First-principles data

Y4RuCd [F-43m] by DFT (r2SCAN) => ρ_calc 5.98 g/cm3, energy relative to competing phases 1 meV per atom, E_coh per atom 4.30 eV atom⁻¹, N(EF) 0.85 per eV per atom
La2Bi4O9 [C2] by r2SCAN, of the electrons alone, at long wavelengths => birefringence Δn 0.091, refractive index n 2.345
Ga4Bi3As [I-42m] by r2SCAN+rVV10 => formation energy -0.08 eV atom⁻¹
Tc3Mn4Ga2 [P-1] by DFT (r2SCAN) => lowest antisite pair formation energy 0.01 eV
SrCdGa3 [I-4m2] by r2SCAN+rVV10 => volume per atom 21.8 Å³ per atom
Ho6CoTe2 [Amm2] by DFT (r2SCAN) (remark: 4f moments left out) => net magnetization 0.00 μB per atom
LiPt3B (10-10) [P-62m] by DFT (r2SCAN) => E_surf 1.71 J m⁻²
Er2Pd5Au5 (31-3) [C2/m] by RPBE => E_vac − EF 4.22 eV